Ac2MgHfTe6(10-2) (space group P21/c); r2SCAN+rVV10; E_surf: 0.59 J/m^2
Ti8C7 (space group P-1); r²SCAN; ΔEf: -0.99 eV atom⁻¹
Au2SiS3(101) (space group P-1); r²SCAN; E_surf: 0.16 J/m^2
LaNiAl(11-20) (space group P-62m), spin polarization neglected; r²SCAN; E_surf: 1.12 J/m^2
Li2TaNbO4 (space group Pmma), H interstitial; the study of a defect (r2SCAN+rVV10, against HSE06's band edges); defect formation energy E_f (EF at midgap, most favorable chemical potentials): 2.88 eV; formation energy of interstitial H⁺ with the Fermi level at the valence band maximum: 1.62 eV
TiCoGa5 (space group P4/mmm); r²SCAN; bulk modulus K: 122 GPa
AgCdAsS3 (space group P4322), (001) surface; r²SCAN; E_surf: 0.18 J/m^2
K5Li3BaMgNi2As4S4 (space group P-1); r²SCAN; ΔEf: -1.09 eV atom⁻¹
CaYGaGeO6 (space group Pc); r2SCAN+rVV10; magnetization M: 0.00 μ_B/atom
ZnGa2GeAs4 (space group P-42c); a learned potential, on slabs that it relaxed and DFT didn't; mean surface energy γ of the equilibrium morphology (slabs relaxed by ML force field, not by DFT): 0.92 J/m^2; area fraction of the dominant facet family in the Wulff shape (MLIP-relaxed slabs, no DFT relaxation): 51 %; Wulff shape flatness (MLIP-relaxed slabs, no DFT relaxation): 1; Wulff shape elongation (MLIP-relaxed slabs, no DFT relaxation): 1.11; Wulff shape sphericity (MLIP-relaxed slabs, no DFT relaxation): 0.95
ordered Cs0.5Na0.5F(001) (space group Pnma); r2SCAN+rVV10; ionization potential: 6.49 eV
orthorhombic Sc2W3O12; r2SCAN+rVV10; magnetization M: 0.00 μ_B/atom